Simulation summary

Task: estimate the LAK result for Ba2TiZrO6 (P4/mmm) (+1% uniaxial strain along [100]).
Answer: directional harmonic mean hole mass ⟨1/mh*⟩⁻¹ 1.389 m0

Task: estimate the GGA-PBEsol result for SiGe (No. 156) (at 4 GPa) (remark: doubtful: the gap is so narrow that the bands may be inverted).
Answer: directional harmonic mean hole mass ⟨1/mh*⟩⁻¹ 0.169 m0